Computed values

According to TASK, ZrTeH2 (space group R3m) has a hole effective mass (harmonic mean over directions) of 0.279 m₀.
At the DFT-r2SCAN level, K2SCl4Br2 (space group I4/m) shows a hole effective mass (harmonic mean over directions) of 1.505 m₀.
At the r2SCAN+D3(BJ)-ATM level, Ca3PF3 (space group P2_1/m) (remark: doubtful) shows a hole effective mass (harmonic mean over directions) of 0.999 m₀.
According to r2SCAN+D3(BJ)-ATM, Na2ThBr3Cl3 (space group P31m) (remark: doubtful) has a hole effective mass (harmonic mean over directions) of 2.499 m₀.
At the DFT-r2SCAN level, AgCuGa2O4 (silver copper gallium oxide) (space group P-6m2) (remark: doubtful) shows a hole effective mass (harmonic mean over directions) of 4.801 m₀.
According to TASK, Na3Tl2InO6 (sodium thallium indium oxide) (space group C2/m) has a hole effective mass (harmonic mean over directions) of 1.371 m₀.
At the r2SCAN+rVV10 level, Cs2KZrOBr5 (space group I4mm) (remark: doubtful) shows a hole effective mass (harmonic mean over directions) of 1.271 m₀.
At the optB88-vdW level, SrZrAs2O8 (space group C2/m) (remark: doubtful) shows a hole effective mass (harmonic mean over directions) of 4.487 m₀.
According to PBEsol+D3(BJ), Ba2MgO3 (space group Immm) (remark: doubtful) has a hole effective mass (harmonic mean over directions) of 1.387 m₀.
According to DFT-PBEsol, Ag6N2O6SeS (space group R3) (remark: doubtful) has a hole effective mass (harmonic mean over directions) of 1.706 m₀.
At the DFT-r2SCAN level, KIrS2 (potassium iridium sulfide) (space group P6_3/mmc) shows a hole effective mass (harmonic mean over directions) of 0.966 m₀.
According to DFT-PBEsol, Na3AuSe2 (space group R-3c) has a hole effective mass (harmonic mean over directions) of 0.973 m₀, a Hill shear modulus of 11.88 GPa, an E_Hill of 30.86 GPa, an elastic stiffness coefficient c11 of 36.44 GPa and an elastic stiffness coefficient c12 of 17.56 GPa.
According to DFT-r2SCAN, KAlS2 (potassium aluminum sulfide) (space group R-3m) has a hole effective mass (harmonic mean over directions) of 0.791 m₀.
At the TM level, Al4BAs5 (space group R3m) shows a hole effective mass (harmonic mean over directions) of 0.211 m₀.
At the rVV10 level, TlSrFCl2 (space group P2_1/m) (remark: doubtful) shows a hole effective mass (harmonic mean over directions) of 2.159 m₀.
At the r2SCAN+D3(BJ) level, YInGe2O7 (space group C2) shows a hole effective mass (harmonic mean over directions) of 1.438 m₀ and a maximum zone-centre vibrational frequency of the computational cell of 921.3 cm^-1.
According to HISS, BaRhAsO6 (space group P312) has a hole effective mass (harmonic mean over directions) of 1.759 m₀ and a largest single-site spin moment (m_max) of 1.099 Bohr magnetons.
At the mBJ level, Cd2Si2AsP3 (space group C2) shows a hole effective mass (harmonic mean over directions) of 0.351 m₀.
At the rev-vdW-DF2 level, Na6OPo2 (space group P-3m1) shows a hole effective mass (harmonic mean over directions) of 0.919 m₀.
According to DFT-r2SCAN, YMoN3 (yttrium molybdenum nitride) (space group Pmc2_1) has a hole effective mass (harmonic mean over directions) of 1.138 m₀.
At the DFT-r2SCAN level, Cd2SnS4 (cadmium tin sulfide) (space group I-42m) shows a hole effective mass (harmonic mean over directions) of 0.901 m₀ and a maximum zone-centre vibrational frequency of the computational cell of 349.3 cm^-1.
At the DFT (LDA) level, PbHgS2 (lead mercury sulfide) (space group Pmc2_1) (remark: doubtful) shows a hole effective mass (harmonic mean over directions) of 0.708 m₀.
According to BLYP, KTl2AlF6 (space group Fm-3m) has a hole effective mass (harmonic mean over directions) of 1.293 m₀.
At the r2SCAN+D3(BJ) level, P4SeS (space group P-1) shows a hole effective mass (harmonic mean over directions) of 0.554 m₀, a maximum zone-centre vibrational frequency of the computational cell of 478.2 cm^-1 and a mixing enthalpy with respect to P21/m P2Se and P21/m P2S of -1.742 meV/atom.